{"compound": "OH-terminated amorphous SiO2 (4.1 OH nm⁻²)", "system": "reaction O-[C3H9Si]* + WCl5 → O-WCl4* + [C3H9Si]Cl at a full inhibitor layer of (dimethylamino)trimethylsilane (bound by SiMe3(NMe2) + H* → SiC3H9* + C2H7N; 2.8 per nm²), surface cell area 1.45 nm²", "method": "HSE06-D3(BJ)//r2SCAN+rVV10", "remark": "not checked against measurements; one patch of a glass that a learned potential made; the slab has a lower form", "transition-state energy referenced to the reactants at infinite separation [eV]": 1.31, "ETS − EIS, with the adsorbed state as initial state (IS) [eV]": 2.03, "reaction energy from the separated reactants to the adsorbed products [eV]": 0.35, "reaction energy from the separated reactants to the separated products [eV]": -0.08}